According to HSE06, HgZn26O27 in F-43m, #216 has a calculated VBM–CBM gap of 2.1 eV. According to r2SCAN+rVV10, tetragonal Nb5Ge3 has a V/N of 17 Å³/atom. According to r2SCAN+rVV10, L21 Pd2TiIn has a bulk modulus B of 165 GPa. At the r2SCAN level, an interstitial iodine atom in Ta3SiC2 in P6_3/mmc, #194 (remark: with one Si atom pushed out of its site, sensitive to the k-mesh, with the framework broken) shows an I–host binding energy for a single guest atom of -5.10 eV. According to r2SCAN, Cu3Ag2 in P4/nmm, #129 has a calculated density of 9.78 g cm⁻³, a formation energy ΔE_cp relative to the most competing phases of 47 meV/atom, a cohesive energy (E_coh) of 3.44 eV per atom and a N(E_F) of 0.29 per eV per atom. At the HSE06+D3 level, Cu2GaBSe4 in I-4, #82 shows a V/N of 19 Å³/atom. At the r2SCAN+U level, ferrous pseudobrookite (FeTi2O5) shows an O2 release energy of 6.09 eV per molecule and a first-step weight loss due to O2 release of 6.9 %. At the r2SCAN+rVV10 level, Mg4Te3S in I-42m shows a bulk modulus B of 43 GPa.